Simulation summary

We ran a mean-field microkinetic model on RPBE//rev-vdW-DF2 (worse than guessing on published processes) on thermal ALD of Ru on Ru(0001) from RuCl4, then CH3CH2OH (doses: 10 Pa for 2 s then 100 Pa for 10 s, with 5 s purges) (remark: this model missed its lab check; no growth of Ru; that may be false, as this functional puts deposition too far uphill) and found that its net Ru deposition per ALD cycle at 100 °C is 0.00 atoms/nm², its net Ru deposition per ALD cycle at 200 °C is 0.00 atoms/nm², its net Ru deposition per ALD cycle at 300 °C is 0.00 atoms/nm² and its net Ru deposition per ALD cycle at 400 °C is 0.067 atoms/nm². We ran a mean-field microkinetic model on r²SCAN+rVV10//rev-vdW-DF2 (worse than guessing on published processes) on thermal ALD of RuSi on Ru/Si-terminated CsCl-type RuSi(110) from RuCp2, then SiH2Cl2 (doses: 10 Pa for 2 s then 100 Pa for 10 s, with 5 s purges) (remark: this model missed its lab check; growth from the precursor alone may be false; the model has no sink for the precursor's carbon, so any that stays limits growth; some by-products' volatility is assumed; no growth of RuSi, with solid SiC favoured; that may be false, as this functional puts deposition too far uphill) and found that its net Ru deposition per ALD cycle at 200 °C is 0.00 atoms/nm², its net Si deposition per ALD cycle at 200 °C is 0.00 atoms/nm², its net Ru deposition per ALD cycle at 300 °C is 0.086 atoms/nm² and its net Si deposition per ALD cycle at 300 °C is 0.13 atoms/nm².